Computed values

HSE06 predicts that the yttrium silver zirconium sulfide YAgZrS₄ (Imma, orthorhombic) has a computed band gap of 1.52 eV.

TM gives a (10-10) slab of RhPd intermetallic (P-3m1, trigonal) (9.4 Å film) (remark: doubtful: it includes the strain energy of another functional's geometry) a γ_surf of 2.22 J/m2.

HSEsol gives the YAlCO (11-20) surface (R-3m, rhombohedral) (3.4 Å film) a computed smallest valence-to-conduction band gap at the same k-point of 2.036 eV.

r²SCAN+D3(BJ)-ATM gives Ag₃Al₅ intermetallic (P3m1, trigonal) a DOS within ~0.4 eV of EF of 0.334 states/eV per atom.

HISS gives a (11-20) slab of scandium carbide Sc₃C (R-3m, rhombohedral) (6.5 Å film) a computed band gap of 0.00 eV.

PBEsol gives the In₃PAs₂ (100) surface (I-4m2, tetragonal) (4.3 Å film) a γ_surf of 0.50 J/m2.

r²SCAN+rVV10 predicts that a (11-20) slab of magnesium lead sulfide MgPbS₂ (R-3m, rhombohedral) (7.8 Å film) has a computed smallest valence-to-conduction band gap at the same k-point of 2.412 eV.

HSE12s gives a (110) slab of TiNbVIr intermetallic (F-43m, cubic) (13.1 Å film) a workfunction of 4.46 eV.

HSE06 gives the rubidium potassium magnesium hydride RbKMgH₄ (I4mm, tetragonal) a computed smallest valence-to-conduction band gap at the same k-point of 4.716 eV.

HSE06+D3(BJ) gives a two-dimensional (2D) nanosheet of Bi₂PoSe₂ (R3m, rhombohedral) (2 layers) a computed smallest valence-to-conduction band gap at the same k-point of 0.562 eV and a hole eff. mass (directional harmonic avg.) of 0.631 m_0.

HSE06 gives neutral V_{O} (4-fold site) in bismuth indium iron oxide Bi₂InFeO₆ (R3, rhombohedral) (30-atom cell) a computed largest eigenvalue gap in the neighborhood of the Fermi level of 1.504 eV, a computed E_LUMO − E_HOMO of 1.504 eV, a net magnetic moment of the simulation cell (spin only) of 15 μB and a maximum local spin moment of 4.191 μB.

mBEEF gives TaCo intermetallic (P6₃/mmc, hexagonal) a DOS within ~0.4 eV of EF of 1.099 states/eV per atom.

r2SCAN gives neutral V_{N} (next to 3 Y and 1 Zn) in Y₆ZnGeN₈ (P-42m, tetragonal) (32-atom cell, from the pure elements) an E_form of 2.51 eV.

HSE12 gives a neutral S vacancy (next to 1 In and 2 Sc) in a sheet of ScInS3 (20-atom cell) (remark: doubtful) an ionization energy of 6.78 eV.

PBEsol gives Sc3Rh (Pnma) a DOS within ~0.4 eV of EF of 1.039 states/eV per atom.

r2SCAN gives neutral V_{Mg} (8-fold site) in Mg₃ZrCu₄ intermetallic (R-3m, rhombohedral) (32-atom cell) a DOS within ~0.4 eV of EF of 0.461 states/eV per atom.

HSE06 gives the (100) surface of VTe4 (P4/mcc) (6.4 Å film) a computed band gap of 0.00 eV.

SevenNet-0 (machine-learned potential) predicts that neutral Hᵢ in AcHgO₆I (P312, trigonal) (27-atom cell, from the pure elements) has an E_form of 1.58 eV.

HSE06 predicts that the aluminum nitride (110) surface (P4₂/mnm, tetragonal) (13.1 Å film) has a mean nearest-neighbor separation of 1.824 angstrom, a slab thickness between the outermost nuclei of 10.92 angstrom and a min. internuclear distance of 1.728 angstrom.

SevenNet-0 (machine-learned potential) predicts that Zr5Ni2 (C2/c) has a volume per atom of 19.9 Å3/atom.

HSE06 predicts that Br_{S} (site 1 of 3) in AgCu₂PS₄ (Pmn2₁, orthorhombic) (1 in 16) (remark: doubtful: it includes the strain energy of another functional's geometry) has a substitution energy E_sub of 1.01 eV.

HSE06 gives neutral V_{Pb} (next to 1 S) in Pb₄SSeTe₂ (Pm, monoclinic) (32-atom cell) a computed largest eigenvalue gap in the neighborhood of the Fermi level of 0.524 eV.

PBEsol predicts that CoNiCu₂ intermetallic (R3m, rhombohedral) has a polycrystalline longitudinal sound velocity of 5.694 km/s, a polycrystalline transverse sound velocity of 2.952 km/s and a ΘD (elastic) of 444.5 K.

TM predicts that the Sn₂Ge₃S₂Se₃ (010) surface (Cm, monoclinic) (5.9 Å film) has an E_vac − E_CBM of 4.05 eV.

r2SCAN gives Y₂Cu₃AlGa intermetallic (Cm, monoclinic) a polycrystalline transverse sound velocity of 2.587 km/s and a ΘD (elastic) of 328.2 K.

PBEsol predicts that the (10-10) surface of FrMnBr3 (P63/mmc) (6.6 Å film) (remark: not the ground state) has an E_vac − E_CBM of 3.34 eV.

PBEsol predicts that a (010) slab of hafnium zirconium vanadium nitride HfZrVN₃ (Imm2, orthorhombic) (4.4 Å film) has a γ_surf of 1.46 J/m2.

r2SCAN gives neutral V_{In} in InGa₃As₂Sb₂ (C2, monoclinic) (32-atom cell) a mean outward NN displacement Δr around the defect of -0.304 angstrom and a maximum host-atom displacement of 0.492 angstrom.

HSE06 gives Ta₂CoNi₅Al₄ intermetallic (I4/mmm, tetragonal) a computed band gap of 0.00 eV.

PET-OMat-S (machine-learned potential) predicts that Cr₂Pd₃Pt₅ intermetallic (Pm, monoclinic) (remark: not the ground state) has a volume per atom of 15.0 Å3/atom.

HISS predicts that a two-dimensional (2D) nanosheet of bismuth rhodium bromide BiRhBr₆ (C2, monoclinic) (3 layers) has a CBM effective mass of 3.55 m_0.

r2SCAN gives neutral Cu_{La} in LaCu₄AsP₂ (P4/nmm, tetragonal) (32-atom cell, from the pure elements) an E_form of 4.67 eV.